## LaV3O6 in No. 20
r2SCAN+U results
highest magnetic moment on any atom: 1.49 μB
spontaneous magnetization: 0.00 T
energetic preference for ferromagnetism over the lowest-lying alternative ordering: -66 meV per magnetic atom

## Cr2GeC in No. 166
DFT-r2SCAN results
highest magnetic moment on any atom: 2.02 μB
spontaneous magnetization: 0.00 T
modulus of the electron spin polarization P(E_F): 0.00 %
energetic preference for ferromagnetism over the lowest-lying alternative ordering: -30 meV per magnetic atom

## Co5O4(AsO4) in No. 216
r2SCAN+U results
highest magnetic moment on any atom: 2.78 μB
spontaneous magnetization: 0.64 T
energetic preference for ferromagnetism over the lowest-lying alternative ordering: -111 meV per magnetic atom

## Ni2SiTe4 in No. 12
r2SCAN+rVV10 results
highest magnetic moment on any atom: 0.54 μB
spontaneous magnetization: 0.00 T
modulus of the electron spin polarization P(E_F): 0.00 %
energetic preference for ferromagnetism over the lowest-lying alternative ordering: -9 meV per magnetic atom